Calculated properties

Calculations on a substitutional Ti impurity at the Ta site (Ti_Ta) in tantalum carbide (TaC) (Fm3̄m) (rich limits from the elemental reference phases or the onset of spontaneous vacancy formation, neglecting secondary compound phases) with optB86b-vdW on r²SCAN geometries (remark: not checked against measurements) yield an E_sol(Ti), Ta-rich, μ_Ti = E_bulk(Ti) of -1.79 eV and an E_sol(Ti), C-rich, μ_Ti = E_bulk(Ti) of -2.39 eV.
Calculations on a-SiOC with 9% C and no H, with a single Mo interstitial (q = 0, ensemble mean over amorphous models, lowest-energy site in each) with r2SCAN meta-GGA (remark: not checked against measurements; the glass is a bond-switching model) yield a solution energy referenced to bulk Mo of 3.51 eV and an insertion energy relative to an isolated Mo atom of -2.10 eV.